Relaxed structures from a DFT study of interstitial Cl in Ga3AlP4 (P-43m)

They can include metastable forms and reference structures, such as a clean host or a free molecule. Learned potentials proposed many of the starting structures, and made any amorphous part.

A periodic cell (Al6ClGa18P24, charge -1), relaxed in r2SCAN:
49
Lattice="-5.4595 -5.4595 5.4595 -5.4595 5.4595 5.4595 -5.4595 0 -10.9189" pbc="T T T"
P -6.834 1.351 -6.846
Ga -8.225 -2.701 -5.513
Al -5.467 0.02 -5.459
Ga -8.201 2.66 -5.465
Al -10.925 -0.006 -5.449
P -9.683 -4.086 -4.096
P -6.842 -1.244 -4.074
P -4.082 1.349 -4.093
P -9.574 1.35 -4.096
Ga -10.93 2.74 -2.786
Ga -10.968 -2.712 -2.73
Ga -5.406 -2.702 -2.694
Ga -8.207 0.037 -2.701
Ga -2.711 -0.001 -2.746
Ga -5.453 2.659 -2.719
P -12.304 1.361 -1.54
P -14.996 -1.358 -1.357
P -9.567 -1.368 -1.362
P -4.055 -1.32 -1.328
P -6.81 1.352 -1.333
P -9.592 4.042 -1.321
P -6.836 -4.085 -1.247
Ga -8.205 -2.712 0.037
Al -10.932 0.008 0.017
Al -5.455 0.001 0.026
Al -0.033 0.01 -0.026
Ga -8.124 2.743 0.018
P -1.372 -1.349 1.337
Cl -12.22 1.307 1.297
P -12.293 -1.541 1.375
P -6.811 -1.367 1.379
P -9.378 1.365 1.388
P -4.094 1.381 1.363
P -6.783 4.102 1.387
Ga -5.457 -2.732 2.711
Ga -2.727 0.007 2.702
Ga -13.691 -0.058 2.759
Ga -8.119 0.003 2.761
Ga -5.439 2.735 2.754
P -4.128 -1.324 4.047
P -6.828 -4.085 4.063
P -9.559 -1.361 4.075
P -6.798 1.379 4.129
Ga -8.205 -2.735 5.425
Al -10.912 0.004 5.476
Ga -8.182 2.734 5.464
P -6.851 -1.379 6.787
P -9.56 1.373 6.803
Ga -8.209 -0.009 8.118

A periodic cell (Al6ClGa18P24, charge +1), relaxed in r2SCAN with forces of up to 0.10 eV/Å left:
49
Lattice="-5.4595 -5.4595 5.4595 -5.4595 5.4595 5.4595 -5.4595 0 -10.9189" pbc="T T T"
P -6.834 1.274 -6.931
Ga -8.67 2.254 -5.939
Ga -8.19 -2.714 -5.469
Al -5.479 0.005 -5.463
P -9.538 -4.083 -4.084
P -6.837 -1.346 -4.106
P -9.648 1.291 -4.088
Ga -10.95 2.772 -2.769
Ga -10.935 -2.708 -2.735
Ga -5.451 -2.658 -2.731
Ga -8.201 -0.012 -2.74
Ga -2.728 0.032 -2.74
Ga -5.377 2.651 -2.635
P -4.09 -1.317 -1.377
P -12.264 1.389 -1.364
P -6.86 1.375 -1.375
P -9.565 4.134 -1.405
P -9.582 -1.337 -1.334
P -6.778 -3.92 -1.242
Ga -8.163 2.832 -0.059
Al -5.487 0.004 -0.021
Al -10.74 0.203 0.029
Ga -8.199 -2.627 0.073
Cl -13.165 -1.27 0.311
P -9.558 -4.074 1.345
P -4.125 1.355 1.32
P -6.856 4.184 1.279
P -6.825 -1.31 1.405
P -9.439 1.529 1.392
P -11.822 -0.91 1.866
Ga -2.762 -0.068 2.637
Ga -5.613 2.693 2.554
Ga -5.464 -2.714 2.723
Ga -8.19 0.041 2.736
Ga -13.643 0.218 2.944
P -4.292 4.054 3.885
P -6.818 -4.074 4.084
P -4.105 -1.361 4.089
P -9.534 -1.328 4.124
P -6.839 1.38 4.08
Al -5.533 -0.05 5.443
Ga -8.201 2.743 5.417
Ga -8.192 -2.742 5.462
Al -10.884 0.07 5.478
P -6.859 -1.385 6.829
P -9.523 1.407 6.836
P -6.832 4.085 6.756
Ga -8.194 -0.005 8.181
Al -10.917 -0.005 10.895

A periodic cell (Al6ClGa18P24, atomic moments summing to 0.4 μB), relaxed in r2SCAN with forces of up to 0.23 eV/Å left:
49
Lattice="-5.4595 -5.4595 5.4595 -5.4595 5.4595 5.4595 -5.4595 0 -10.9189" pbc="T T T"
P -6.806 1.278 -6.916
P -9.549 -1.366 -6.827
Ga -8.85 2.104 -6.102
Ga -8.187 -2.725 -5.463
Al -5.479 0.015 -5.46
P -9.544 -4.076 -4.083
P -6.833 -1.345 -4.095
P -9.62 1.296 -4.031
Ga -10.936 2.753 -2.752
Ga -10.935 -2.717 -2.724
Ga -5.446 -2.66 -2.732
Ga -8.198 -0.01 -2.716
Ga -2.72 0.041 -2.74
Ga -5.388 2.673 -2.636
P -4.082 -1.311 -1.38
P -12.269 1.383 -1.36
P -6.838 1.371 -1.358
P -9.569 4.139 -1.391
P -6.789 -3.923 -1.254
P -9.578 -1.344 -1.324
Ga -8.166 2.826 -0.061
Al -5.464 0.01 -0.005
Al -10.773 0.176 0.03
Ga -8.201 -2.634 0.08
Cl -13.233 -1.369 0.296
P -4.104 1.365 1.338
P -6.862 4.187 1.273
P -9.561 -4.069 1.362
P -6.821 -1.307 1.405
P -9.449 1.513 1.383
P -11.86 -0.932 1.837
Ga -5.592 2.724 2.57
Ga -5.455 -2.712 2.729
Ga -2.724 -0.063 2.652
Ga -8.187 0.047 2.743
Ga -13.652 0.205 2.923
P -4.292 4.132 3.868
P -6.827 -4.056 4.096
P -9.531 -1.321 4.135
P -6.823 1.387 4.079
Al -5.455 -5.446 5.429
Ga -8.186 2.752 5.406
Ga -8.188 -2.715 5.478
Al -5.481 -0.009 5.454
Al -10.892 0.076 5.47
P -6.835 -1.363 6.826
P -9.522 1.424 6.814
P -6.808 4.076 6.757
Ga -8.194 0.022 8.166

A periodic cell (Al6ClGa18P24, charge +1), relaxed in r2SCAN with forces of up to 0.16 eV/Å left:
49
Lattice="-5.4595 -5.4595 5.4595 -5.4595 5.4595 5.4595 -5.4595 0 -10.9189" pbc="T T T"
P -6.836 1.331 -6.801
P -9.561 4.066 -6.796
Ga -8.382 -2.594 -5.451
Al -10.947 0.041 -5.392
Al -5.479 -0.031 -5.436
Ga -8.191 2.678 -5.445
P -9.556 -4.114 -4.097
P -12.264 -1.406 -4.075
P -6.85 -1.41 -4.088
P -4.103 1.319 -4.07
P -9.567 1.358 -4.036
Ga -10.949 2.944 -2.958
Ga -10.927 -2.784 -2.693
Ga -8.193 -0.034 -2.669
Ga -2.738 -0.031 -2.715
Ga -5.449 2.638 -2.643
P -12.752 1.764 -1.826
P -4.138 -1.369 -1.371
P -9.583 4.082 -1.365
P -9.471 -1.52 -1.332
P -6.835 1.313 -1.306
Cl -11.136 1.359 -0.566
Ga -8.121 -2.853 0.033
Al -5.464 -0.027 0.04
Ga -8.2 2.684 0.03
Al -10.5 -0.473 0.477
P -1.443 -1.219 1.23
P -6.821 -1.4 1.378
P -4.116 1.366 1.382
P -6.839 4.072 1.382
P -12.308 -1.478 1.464
P -9.378 1.285 1.587
Ga -5.477 -2.737 2.721
Ga -2.763 0.026 2.741
Ga -10.923 2.674 2.744
Ga -5.475 2.716 2.745
Ga -13.652 -0.014 2.751
Ga -8.046 -0.079 2.898
P -6.835 -4.082 4.058
P -9.532 -1.413 4.146
P -4.215 -1.27 4.073
P -12.253 1.294 4.096
P -6.796 1.4 4.186
Al -5.458 -5.399 5.391
Ga -8.238 2.747 5.438
Ga -8.176 -2.778 5.486
Al -10.921 -0.053 5.47
P -9.581 1.359 6.804
Ga -8.279 -0.121 8.105

A periodic cell (Al6ClGa18P24, charge +1), relaxed in r2SCAN with forces of up to 0.14 eV/Å left:
49
Lattice="-5.4595 -5.4595 5.4595 -5.4595 5.4595 5.4595 -5.4595 0 -10.9189" pbc="T T T"
P -6.831 1.35 -6.881
P -9.523 -1.323 -6.805
Ga -8.224 2.662 -5.551
Ga -8.192 -2.739 -5.463
Al -5.479 0.031 -5.494
P -9.758 -4.123 -4.304
P -6.802 -1.354 -4.085
P -9.565 1.361 -4.101
Ga -2.688 0.11 -2.796
Ga -10.93 -2.732 -2.745
Ga -5.242 -2.509 -2.71
Ga -8.19 0.007 -2.739
Ga -11 2.663 -2.75
Ga -5.477 2.725 -2.738
Cl -7.804 -4.005 -2.351
P -9.545 -1.346 -1.351
P -12.33 1.34 -1.364
P -6.834 1.378 -1.38
P -9.655 4.004 -1.365
P -3.962 -1.185 -1.336
P -6.368 -3.635 -0.894
Al -0.155 -0.035 -0.16
Al -10.942 0.027 -0.001
Al -5.444 0.079 0.001
Ga -8.198 2.716 -0.018
Ga -8.171 -2.497 0.216
P -9.553 -4.052 1.318
P -12.296 -1.456 1.262
P -1.382 -1.354 1.361
P -9.574 1.392 1.393
P -4.082 1.412 1.356
P -6.857 4.099 1.35
P -6.772 -1.18 1.492
Ga -14.134 -0.482 2.251
Ga -2.742 0.011 2.697
Ga -5.484 2.728 2.706
Ga -5.422 -2.651 2.751
Ga -8.202 0.098 2.806
P -6.849 -3.999 4.011
P -9.567 -1.348 4.072
P -6.83 1.423 4.131
P -4.131 4.087 4.054
Ga -8.189 -2.695 5.447
Al -10.847 -0.068 5.544
Al -5.47 0.018 5.454
Ga -8.186 2.776 5.465
P -6.825 -1.342 6.817
P -9.546 1.414 6.841
Ga -8.208 -0.008 8.184

A periodic cell (Al6ClGa18P24, atomic moments summing to 0.5 μB), relaxed in r2SCAN with forces of up to 0.13 eV/Å left:
49
Lattice="-5.4595 -5.4595 5.4595 -5.4595 5.4595 5.4595 -5.4595 0 -10.9189" pbc="T T T"
Ga -8.156 -0.02 -8.203
P -6.824 1.379 -6.828
P -9.523 4.055 -6.763
Ga -8.227 -2.761 -5.517
Al -10.848 -0.051 -5.458
Al -5.466 0.042 -5.432
Ga -8.158 2.716 -5.421
Al -10.906 5.419 -5.44
P -6.896 -1.378 -4.196
P -9.547 -4.109 -4.098
P -12.255 -1.388 -4.101
P -9.524 1.36 -4.084
P -12.06 4.031 -3.896
Ga -2.71 0.142 -2.902
Ga -8.155 0.018 -2.757
Ga -10.896 -2.743 -2.733
Ga -13.589 -0.099 -2.638
Ga -10.741 2.693 -2.561
P -4.748 -0.754 -2.227
P -9.54 -1.323 -1.426
P -6.897 1.491 -1.379
P -12.239 1.34 -1.334
P -9.496 4.161 -1.264
Cl -3.498 -1.372 -0.174
Ga -8.151 -2.629 -0.098
Al -5.507 0.1 -0.109
Al -10.878 -0.016 0.01
Ga -8.175 2.8 0.053
P -9.533 -3.933 1.23
P -6.761 -1.345 1.299
P -12.267 -1.344 1.372
P -9.501 1.349 1.355
P -4.092 1.377 1.354
P -6.773 4.119 1.388
Ga -10.997 2.652 2.587
Ga -10.899 -2.699 2.716
Ga -5.449 -2.748 2.704
Ga -13.63 0.007 2.742
Ga -8.141 -0.027 2.708
Ga -5.407 2.752 2.751
P -4.083 -1.392 4.045
P -6.82 -4.123 4.087
P -9.509 -1.363 4.078
P -6.737 1.303 4.083
P -12.243 1.371 4.095
Al -10.868 -0.016 5.444
Ga -8.172 -2.74 5.453
Ga -7.742 2.303 5.923
P -9.518 1.22 6.939

A periodic cell (Al6ClGa18P24, atomic moments summing to 0.5 μB), relaxed in r2SCAN with forces of up to 0.12 eV/Å left:
49
Lattice="-5.4595 -5.4595 5.4595 -5.4595 5.4595 5.4595 -5.4595 0 -10.9189" pbc="T T T"
Al -5.466 -0.006 -10.9
P -6.832 -1.364 -9.537
P -9.58 -1.341 -6.75
P -6.876 1.289 -6.821
Ga -8.323 2.674 -5.574
Al -5.479 -0.079 -5.487
Ga -8.207 -2.751 -5.439
P -9.549 -4.126 -4.063
P -6.839 -1.405 -4.079
P -9.603 1.341 -4.091
P -4.09 1.276 -4.131
P -12.188 -1.395 -3.95
Ga -5.935 2.269 -3.152
Ga -8.342 -0.155 -2.755
Ga -13.614 0.023 -2.701
Ga -2.728 -0.029 -2.696
Ga -10.929 2.717 -2.724
Ga -10.907 -2.824 -2.639
P -4.097 -1.383 -1.357
P -7.006 1.154 -1.392
P -9.55 4.058 -1.378
P -9.595 -1.465 -1.299
P -12.268 1.368 -1.327
Ga -8.167 -2.749 0.031
Al -10.931 -0.047 0.013
Al -5.476 -0.027 -0.024
Ga -8.194 2.699 -0.013
P -12.438 -1.427 1.204
P -4.128 1.367 1.347
P -6.832 4.128 1.342
P -6.816 -1.368 1.389
P -9.567 1.335 1.381
Ga -13.625 -0.045 2.74
Ga -2.789 -0.035 2.722
Ga -8.064 0.115 2.707
Ga -10.924 2.71 2.747
Ga -5.436 2.818 2.685
Ga -5.465 -2.671 2.818
Cl -10.84 -1.701 3.894
P -6.826 -4.096 4.116
P -12.258 1.348 4.123
P -6.727 1.485 4.087
P -8.717 -0.728 4.754
Al -5.528 0.004 5.491
Ga -8.181 2.734 5.477
Ga -8.064 -2.774 5.599
Al -10.829 0.097 5.564
P -9.541 1.478 6.952
P -9.578 -1.319 9.513

A periodic cell (Al6ClGa18P24, charge -1), relaxed in r2SCAN with forces of up to 0.12 eV/Å left:
49
Lattice="-5.4595 -5.4595 5.4595 -5.4595 5.4595 5.4595 -5.4595 0 -10.9189" pbc="T T T"
Ga -8.139 -0.005 -8.156
P -9.522 4.032 -6.763
P -6.77 1.307 -6.701
Ga -8.344 -2.842 -5.523
Al -10.85 -0.049 -5.435
Ga -8.149 2.705 -5.406
Al -10.929 5.385 -5.44
Al -5.415 -0.018 -5.083
P -7.054 -1.488 -4.23
P -9.609 -4.168 -4.061
P -12.238 -1.409 -4.074
P -9.55 1.388 -4.058
P -12.09 4.028 -3.888
Ga -2.682 0.163 -2.913
Ga -8.167 0.008 -2.779
Ga -10.916 -2.784 -2.662
P -4.821 -0.618 -2.602
Ga -13.588 -0.117 -2.634
Ga -10.766 2.731 -2.515
P -9.553 -1.303 -1.425
P -6.86 1.477 -1.407
P -12.272 1.333 -1.323
P -9.535 4.18 -1.17
Cl -3.56 -1.427 -0.254
Al -5.381 0.04 -0.276
Ga -8.08 -2.538 -0.126
Al -10.896 -0.013 0.026
Ga -8.15 2.777 0.037
P -9.42 -3.801 1.211
P -6.698 -1.263 1.248
P -9.502 1.348 1.347
P -4.063 1.352 1.323
P -12.29 -1.326 1.404
P -6.745 4.109 1.373
Ga -11.011 2.688 2.562
Ga -10.862 -2.674 2.701
Ga -5.467 -2.724 2.665
Ga -8.119 -0.008 2.685
Ga -5.39 2.724 2.724
Ga -13.657 0.007 2.809
P -4.112 -1.4 4.041
P -6.795 -4.112 4.08
P -9.476 -1.343 4.079
P -6.736 1.31 4.098
P -12.222 1.392 4.092
Al -10.858 -0.011 5.437
Ga -8.147 -2.736 5.455
Ga -7.77 2.315 5.933
P -9.522 1.208 6.953

A periodic cell (Al6ClGa18P24, charge +1), relaxed in r2SCAN with forces of up to 0.17 eV/Å left:
49
Lattice="-5.4595 -5.4595 5.4595 -5.4595 5.4595 5.4595 -5.4595 0 -10.9189" pbc="T T T"
P -6.701 -1.251 -9.531
Ga -8.165 0.03 -8.197
P -6.811 1.37 -6.841
P -9.496 -1.217 -6.696
Al -5.466 -0.024 -5.498
Ga -8.207 2.685 -5.484
Ga -8.153 -2.704 -5.448
Al -10.936 0.063 -5.392
P -9.59 -4.048 -4.192
P -4.096 1.323 -4.157
P -6.795 -1.364 -4.092
P -9.554 1.38 -4.063
Ga -2.745 -0.018 -2.788
Ga -5.479 2.647 -2.814
Ga -10.915 -2.741 -2.748
Ga -13.585 -0.131 -2.654
Ga -8.193 -0.025 -2.746
Ga -10.913 2.726 -2.726
P -9.55 -1.385 -1.385
P -4.074 -1.403 -1.371
P -6.824 1.324 -1.39
P -12.278 1.362 -1.358
P -9.57 4.066 -1.381
Ga -8.188 -2.77 -0.035
Al -10.93 -0.045 -0.018
Al -5.45 -0.028 -0.024
Ga -8.258 2.624 -0.037
P -12.312 -1.408 1.313
P -4.092 1.331 1.343
P -6.913 3.956 1.347
P -6.802 -1.379 1.367
P -9.596 1.309 1.353
Ga -13.809 -0.077 2.55
Ga -8.203 -0.009 2.699
Ga -10.929 2.681 2.713
Ga -5.464 2.67 2.698
Ga -5.436 -2.532 2.95
P -12.479 1.286 3.863
P -6.826 -4.098 4.037
P -9.545 -1.462 4.001
P -6.84 1.347 4.098
P -4.128 4.046 4.079
Al -11.354 -0.467 5
Al -5.435 -5.408 5.386
Ga -8.201 -2.776 5.442
Ga -7.989 2.885 5.458
Cl -10.655 1.411 5.924
P -6.831 -1.394 6.795
P -9.096 1.767 7.281

A periodic cell (Al6ClGa18P24, charge +1), relaxed in r2SCAN with forces of up to 0.25 eV/Å left:
49
Lattice="-5.4595 -5.4595 5.4595 -5.4595 5.4595 5.4595 -5.4595 0 -10.9189" pbc="T T T"
P -6.979 1.271 -6.82
Al -5.489 0.014 -5.476
Ga -8.267 2.734 -5.475
Ga -8.236 -2.726 -5.431
P -9.643 -4.295 -4.3
P -6.855 -1.331 -4.065
P -9.587 1.37 -4.058
Ga -11.461 -3.193 -3.197
Ga -2.794 0.009 -2.753
Ga -5.493 -2.698 -2.697
Ga -8.035 0.226 -2.71
Ga -10.97 2.738 -2.722
Cl -9.541 -2.383 -2.292
P -6.881 -4.064 -1.356
P -4.124 -1.355 -1.36
P -12.345 1.376 -1.371
P -9.606 4.097 -1.365
P -6.719 1.514 -1.331
P -9.161 -0.873 -0.887
Al -5.457 0.015 0
Ga -8.211 2.776 0
Al -11.043 0.116 0.102
Ga -8.026 -2.686 0.215
P -9.587 -4.046 1.339
P -12.352 -1.363 1.354
P -1.435 -1.393 1.372
P -9.558 1.42 1.398
P -4.121 1.362 1.355
P -6.864 4.119 1.365
P -6.716 -1.306 1.506
Ga -10.895 -2.638 2.691
Ga -2.855 -0.085 2.73
Ga -13.73 -0.001 2.728
Ga -5.512 2.702 2.683
Ga -5.456 -2.771 2.805
Ga -8.18 0.048 2.763
P -4.147 4.033 4.027
P -6.907 -4.103 4.076
P -4.152 -1.403 4.149
P -9.589 -1.293 4.059
P -6.833 1.392 4.125
Al -5.591 5.316 5.323
Ga -8.303 -2.718 5.385
Al -10.969 0.018 5.452
Al -5.481 -0.003 5.478
Ga -8.243 2.72 5.466
P -6.958 -1.348 6.742
P -9.604 1.363 6.832
Ga -8.261 -0.009 8.196

A periodic cell (Al12ClGa36P48, charge +1), relaxed in r2SCAN:
97
Lattice="5.4595 10.9189 5.4595 5.4595 5.4595 -10.9189 -5.4595 10.9189 -5.4595" pbc="T T T"
Ga -0.01 13.689 -13.659
Ga 2.748 16.577 -13.41
P 4.08 12.272 -12.28
P 1.386 15.026 -12.282
P 4.058 23.188 -12.307
P 4.144 17.9 -12.138
Ga 2.74 8.195 -10.916
Al 0.009 10.93 -10.918
Al 5.452 10.905 -10.915
Ga 2.736 13.656 -10.909
Al -0.004 16.378 -10.915
Al 5.474 16.406 -10.879
Al 5.378 21.788 -10.925
Ga 2.689 19.187 -10.842
P 1.369 12.29 -9.556
P -1.365 15.02 -9.552
P 4.096 15.028 -9.557
P 1.346 17.753 -9.551
P 4.097 9.549 -9.545
P 6.838 17.769 -9.534
P 4.06 20.499 -9.495
P 6.733 23.124 -9.539
Ga 2.728 5.474 -8.183
Ga -0.018 8.223 -8.19
Ga 5.464 8.173 -8.192
Ga 2.729 10.919 -8.19
Ga 8.16 10.906 -8.205
Ga -0.004 13.646 -8.193
Ga 5.462 13.657 -8.2
Ga 2.728 16.395 -8.198
Ga 5.456 19.118 -8.178
Ga 2.726 21.884 -8.153
P 1.369 15.019 -6.851
P 4.095 6.828 -6.818
P 1.353 9.57 -6.796
P 6.803 9.561 -6.827
P -1.344 12.273 -6.808
P 4.105 12.287 -6.843
P 6.828 15.025 -6.836
P 4.096 17.748 -6.826
P 1.364 20.487 -6.822
P 6.826 20.479 -6.82
P 4.114 23.236 -6.81
Ga 2.732 2.743 -5.453
Ga 2.735 8.2 -5.456
Al 5.452 10.929 -5.46
Ga -2.721 13.641 -5.457
Ga 8.178 13.649 -5.471
Ga 2.808 13.719 -5.505
Al -0.016 16.36 -5.497
Al 5.498 16.42 -5.471
Ga 2.725 19.108 -5.472
Al 0.208 11.11 -5.42
Cl -2.226 9.626 -5.135
P 1.363 6.812 -4.117
P 4.092 9.565 -4.093
P -4.067 12.256 -4.085
P 6.824 12.29 -4.098
P 1.502 12.441 -4.056
P -1.371 15.018 -4.101
P 4.158 15.034 -4.137
P 9.534 15.02 -4.102
P 1.343 17.721 -4.148
P 6.832 17.778 -4.079
P 4.087 20.481 -4.11
P -0.892 9.999 -3.596
Ga -0.152 19.044 -2.894
Ga 2.72 16.317 -2.827
Ga 0.008 2.724 -2.72
Ga 2.726 5.45 -2.73
Ga 5.454 8.2 -2.724
Ga 2.767 10.95 -2.721
Ga 0.017 13.707 -2.714
Ga 5.47 13.656 -2.735
Ga 2.721 21.819 -2.74
Ga 0.096 8.1 -2.636
P 1.162 20.407 -1.57
P 4.096 17.648 -1.461
P 1.365 4.091 -1.358
P 4.08 6.83 -1.379
P 4.117 12.307 -1.354
P 1.377 15.047 -1.355
P 6.827 15.022 -1.368
P 1.381 9.598 -1.349
Ga 2.258 18.618 -0.466
Ga 2.707 8.184 -0.023
Al 5.469 10.928 0
Ga 2.731 13.653 -0.002
Al 5.444 16.353 0.002
Al 0.002 21.797 -0.007
P 1.349 6.83 1.347
P 4.028 9.583 1.292
P 6.83 12.291 1.368
P 4.095 15.003 1.372
Ga 2.737 10.929 2.737
Ga 2.736 16.357 2.724
P 4.112 12.282 4.108

A periodic cell (Al12ClGa36P48, charge +1), relaxed in r2SCAN:
97
Lattice="5.4595 10.9189 5.4595 5.4595 5.4595 -10.9189 -5.4595 10.9189 -5.4595" pbc="T T T"
Ga 2.805 10.826 -13.567
Ga 0.026 13.869 -13.401
P 1.422 15.188 -12.131
Al 0.008 10.93 -10.913
Ga 2.743 13.68 -10.876
Ga 2.645 19.06 -10.927
Al -0.047 16.456 -10.841
Cl 5.779 23.275 -10.466
P 4.078 9.561 -9.573
P 1.365 12.3 -9.558
P 4.012 20.392 -9.554
P -1.385 15.018 -9.549
P 4.108 15.041 -9.533
P 1.325 17.771 -9.496
Ga 8.024 10.856 -8.351
Ga 5.425 8.172 -8.21
Ga 2.732 10.93 -8.199
Ga -0.005 13.659 -8.195
Ga 5.461 13.658 -8.183
Ga 2.721 16.389 -8.18
Ga 5.457 19.083 -8.202
Ga 2.734 21.873 -8.211
P 6.776 9.536 -6.851
P 4.07 6.832 -6.826
P 1.371 9.561 -6.845
P -1.37 12.284 -6.849
P 4.096 12.296 -6.831
P 1.361 15.02 -6.828
P 6.833 15.02 -6.822
P 4.094 17.746 -6.822
P 9.558 17.737 -6.816
P 1.385 20.514 -6.817
P 6.801 20.457 -6.825
P 4.124 23.218 -6.829
Al 0.006 5.464 -5.453
Ga 2.721 8.204 -5.46
Al 5.445 10.918 -5.472
Al 0.07 10.989 -5.503
Ga -2.748 13.631 -5.495
Ga 8.175 13.618 -5.474
Ga 2.762 13.692 -5.468
Al -0.012 16.377 -5.473
Al 5.468 16.387 -5.462
Ga 2.736 19.122 -5.468
Ga 8.182 19.094 -5.457
Ga -2.501 8.381 -5.439
P 1.362 6.835 -4.095
P 4.092 9.564 -4.097
P -4.105 12.284 -4.107
P 1.418 12.309 -4.132
P 6.805 12.286 -4.104
P -1.393 14.996 -4.14
P 4.106 15.049 -4.083
P 9.57 14.997 -4.079
P 1.36 17.749 -4.121
P 6.822 17.741 -4.091
P 4.097 20.48 -4.101
P -1.226 9.71 -4.045
P -3.629 7.262 -3.629
Ga -0.005 13.608 -2.809
Ga 2.724 5.47 -2.724
Ga 0.04 8.216 -2.72
Ga 5.454 8.238 -2.694
Ga 2.736 10.93 -2.736
Ga -2.711 10.985 -2.715
Ga 5.457 13.659 -2.728
Ga 2.72 16.417 -2.74
Ga 8.185 16.37 -2.731
Ga -0.018 19.07 -2.747
Ga 5.461 19.112 -2.738
Ga 2.72 21.824 -2.733
P -1.574 17.678 -1.577
P 1.347 4.102 -1.38
P 4.093 6.839 -1.362
P -1.362 6.869 -1.361
P 1.383 9.578 -1.356
P -1.351 12.317 -1.354
P 4.102 12.287 -1.369
P 1.384 14.945 -1.448
P 6.82 15.017 -1.362
P 4.098 17.756 -1.345
P 1.373 20.439 -1.348
Al -0.425 15.946 -0.441
Al -0.033 5.461 -0.033
Ga 2.735 8.197 0
Al 0.002 10.925 -0.001
Al 5.462 10.928 0.007
Ga 2.723 13.622 -0.001
Ga 8.186 13.647 -0.001
Al 0.006 21.821 0.003
P 1.287 6.855 1.287
P 4.092 14.998 1.347
P 4.1 9.558 1.368
P 1.368 12.275 1.366
P 6.825 12.286 1.365
Ga 2.74 10.917 2.735
Ga 5.458 13.635 2.729

A periodic cell (Al6ClGa18P24, atomic moments summing to 0.5 μB), relaxed in r2SCAN with forces of up to 0.22 eV/Å left:
49
Lattice="-5.4595 -5.4595 5.4595 -5.4595 5.4595 5.4595 -5.4595 0 -10.9189" pbc="T T T"
Ga -8.077 -0.163 -8.172
P -6.811 1.332 -6.838
P -9.428 4.017 -6.665
Ga -8.202 -2.761 -5.48
Al -5.433 -0.003 -5.5
Al -10.932 -0.102 -5.422
Ga -8.079 2.667 -5.349
P -6.834 -1.345 -4.172
P -9.606 -4.105 -4.141
P -9.539 1.287 -4.108
Ga -5.487 -2.684 -2.832
Ga -10.969 2.63 -2.826
Ga -10.934 -2.754 -2.736
Ga -8.169 -0.035 -2.731
Ga -2.902 0.114 -2.727
P -6.873 -3.986 -1.503
P -9.687 4.058 -1.517
P -9.579 -1.364 -1.387
P -4.135 -1.381 -1.399
P -12.323 1.326 -1.4
P -6.823 1.358 -1.353
Ga -8.349 2.684 -0.151
Ga -8.232 -2.729 -0.027
Al -10.944 -0.01 -0.019
Al -5.477 -0.038 0.018
P -7.676 4.732 0.687
P -9.573 1.353 1.341
P -9.692 -3.977 1.358
P -6.858 -1.393 1.355
P -12.286 -1.328 1.406
P -3.953 1.152 1.385
Cl -5.671 3.755 1.661
Ga -5.488 -2.758 2.707
Ga -13.714 0.014 2.693
Ga -8.22 -0.041 2.705
Ga -10.973 -2.655 2.773
Ga -5.01 2.238 3.163
P -6.85 -4.135 4.066
P -4.111 -1.418 4.079
P -9.584 -1.348 4.127
P -6.855 1.251 4.15
Al -11.038 0.094 5.343
Ga -8.247 2.695 5.425
Al -5.485 5.399 5.435
Ga -8.213 -2.774 5.471
P -6.862 -1.422 6.843
P -9.616 1.33 6.794
P -6.824 3.987 6.752
Ga -8.243 -0.058 8.178

A periodic cell (Al12ClGa36P48, charge -1), relaxed in r2SCAN:
97
Lattice="5.4595 10.9189 5.4595 5.4595 5.4595 -10.9189 -5.4595 10.9189 -5.4595" pbc="T T T"
P 1.241 17.746 -15.004
Ga 2.691 16.318 -13.615
P 4.085 12.266 -12.265
P 4.099 23.215 -12.258
P 1.317 14.976 -12.238
P 4.085 17.744 -12.161
Ga 2.738 8.188 -10.917
Al 5.446 10.916 -10.908
Ga 2.733 13.634 -10.914
Al -0.024 16.378 -10.909
Al 5.46 16.367 -10.886
Ga 2.713 19.099 -10.867
Al 5.446 21.828 -10.899
P 4.084 9.564 -9.551
P 1.381 12.273 -9.569
P 6.811 12.296 -9.562
P -1.383 15.026 -9.561
P 4.09 14.998 -9.542
P 1.343 17.725 -9.535
P 4.079 20.479 -9.535
P 6.79 23.184 -9.539
Ga 0.009 13.655 -8.252
Ga 2.732 5.463 -8.185
Ga 0.009 8.19 -8.189
Ga 5.414 8.194 -8.177
Ga 2.725 10.916 -8.184
Ga 8.184 10.966 -8.178
Ga 5.463 13.645 -8.194
Ga 2.721 16.36 -8.183
Ga -0.003 19.096 -8.188
Ga 5.454 19.098 -8.193
Ga 2.718 21.837 -8.176
Ga 8.181 21.833 -8.184
Ga 5.439 24.554 -8.174
P -1.367 12.279 -7.005
P 4.081 6.826 -6.805
P 6.834 9.546 -6.827
P 1.363 9.556 -6.825
P 4.124 12.272 -6.843
P 1.362 14.997 -6.816
P 6.826 15.015 -6.826
P 4.097 17.727 -6.83
P 1.358 20.465 -6.82
P 6.82 20.459 -6.826
P 4.081 23.189 -6.81
Ga 2.72 8.192 -5.457
Al 5.466 10.9 -5.466
Ga -2.757 13.667 -5.513
Ga 2.804 13.653 -5.472
Al 0.002 16.402 -5.457
Al 5.477 16.386 -5.459
Al 10.89 16.365 -5.457
Ga 2.74 19.095 -5.47
Al 5.466 21.829 -5.459
Al -0.015 10.927 -5.444
Ga 8.181 13.646 -5.448
Cl -1.298 12.215 -4.158
P 1.376 6.813 -4.104
P -1.377 9.373 -4.084
P 4.114 9.534 -4.098
P 1.547 12.288 -4.096
P 6.814 12.275 -4.096
P 4.122 15.033 -4.098
P 9.537 15.001 -4.086
P -1.373 15.13 -4.082
P 6.833 17.747 -4.1
P 1.378 17.751 -4.097
P 4.101 20.45 -4.121
Ga 2.721 21.822 -2.794
Ga 2.728 5.462 -2.733
Ga 0.008 8.122 -2.714
Ga 2.792 10.909 -2.718
Ga 5.46 13.645 -2.729
Ga 0.056 13.667 -2.699
Ga 2.744 16.38 -2.737
Ga 0.007 19.107 -2.72
P 1.324 4.127 -1.396
P 4.093 6.829 -1.37
P 1.363 9.556 -1.374
P 6.825 15.011 -1.369
P 4.109 17.726 -1.382
P 1.377 20.472 -1.361
P 4.113 12.286 -1.344
P 1.399 15.052 -1.329
Ga 2.727 8.188 -0.004
Al 5.457 10.914 0.004
Ga 2.737 13.648 0.009
Ga 8.183 13.646 0.004
Al 5.464 16.372 -0.001
Ga 2.715 19.035 -0.004
P 6.801 12.284 1.348
P 4.095 9.551 1.366
P 1.373 12.281 1.369
P 4.091 15.019 1.365
Ga 2.733 10.92 2.73
Ga 5.448 13.647 2.723
P 4.091 12.279 4.089
